| Crystal | System | Method | Remark | Transition level above valence band of amorphous Al2O3 (+2/+1) [eV] |
|---|---|---|---|---|
| an O vacancy near the interface of amorphous Al2O3 on amorphous SiO2 | 1.2 Å into the amorphous Al2O3 from interface 2, at a site bonded to 2 Al | TASK | one site in one model; a metastable level in HSE06; includes a wider rearrangement of the stack; not converged with the cell's size; a lower structure may be missing; the same calculation in HSE06 missed its lab check | 2.30 |